Calculated properties

Ra2MgCaSe4 [P2/m]
functional: DFT (r2SCAN)
volumetric mass density: 5.567 g/cm³
mean distance to the closest neighbouring atom: 3.044 Å
unit cell dimension a: 7.670 Å
lattice constant b: 4.422 Å
c-axis length: 7.755 Å
cell angle beta (conventional cell): 109.3 deg

Fr2Ag5AuS4 [C2/m]
functional: DFT (PBEsol)
remark: doubtful: the cell and its end members may not have kept one structure
mixing enthalpy with respect to P-3m1 FrAg3S2 and P-3m1 FrAu3S2: -5.125 meV/atom

Be2CuGaSe4 [I-42m]
functional: DFT (PBEsol)
remark: doubtful
effective mass of electrons: 0.18 m_0

TiAgCu2 [Fm-3m]
functional: hybrid DFT (HSE06)
calculated energy gap: 0.0 eV

Cd3Sn2SeTe4 [I4mm]
functional: DFT (PBEsol)
formation energy: -0.3 eV atom⁻¹

Pd3Al2GaO6 [C2/m]
functional: DFT (r2SCAN)
density of states N(E) averaged over approximately E_F ± 0.4 eV: 0.139 states/eV per atom
frequency of the highest optical mode at Γ in the computed cell: 755.1 cm^-1
mixing enthalpy with respect to R-3m PdGaO2 and R-3m PdAlO2: 4.512 meV/atom

Al2O3 (alumina) [Cmc21], +1% isotropic strain within the (001) plane
functional: DFT (r2SCAN)
calculated energy gap: 4.9 eV
experiment: unstrained Al2O3 (α, R-3c): band gap 8.7 eV (single crystal)

Al3Ru2 [P-3m1]
functional: TM
formation energy: -0.4 eV atom⁻¹

Ti4CoPd [P4/mmm]
functional: DFT (r2SCAN)
remark: without LO-TO splitting
top zone-centre optical mode: 329 cm^-1

Ga2In2As3Sb [Fmm2]
functional: MACE-MPA-0 (machine-learned potential)
polycrystalline shear modulus in the Voigt-Reuss-Hill approximation: 23.48 GPa
aggregate Young's modulus Y (VRH): 61.04 GPa
frequency of the highest optical mode at Γ in the computed cell: 223.2 cm^-1
Voigt-Reuss-Hill Poisson ratio ν_VRH: 0.300
calculated Vickers hardness (empirical relation): 3.545 GPa
speed of sound (longitudinal, polycrystalline): 3.951 km s⁻¹

CdAl4P4Te [R3m], +1% uniaxial strain along [11-20]
functional: HISS
calculated direct band gap: 1.982 eV
strain energy: 0.822 meV/atom
longitudinal stress in uniaxial tension (+) or compression (−): 1.162 GPa

Ta4CP2N [P-3m1]
functional: DFT (PBEsol)
remark: without LO-TO splitting
top zone-centre optical mode: 650 cm^-1

AgInSnTe4 [I-4]
functional: DFT (LDA)
remark: doubtful
effective mass of electrons: 0.05 m_0

LiCd2GaS4 [I-42m], on the lattice of LiZn2GaS4
functional: DFT (r2SCAN)
frequency of the lowest Γ-point optical mode (negative values denote imaginary frequencies): 56.78 cm^-1
mean clamped-ion dielectric constant: 5.112
static refractive index n(0) averaged over directions: 2.261
refractive index difference n_e − n_o: 0.035

AgTaO3 [C2/m]
functional: DFT (PBEsol)
calculated direct band gap: 1.843 eV

Fr2LuAgBr6 [Fm-3m], +1.5% uniaxial strain along [110], other dimensions held
functional: DFT (r2SCAN)
remark: without LO-TO splitting
top zone-centre optical mode: 179 cm^-1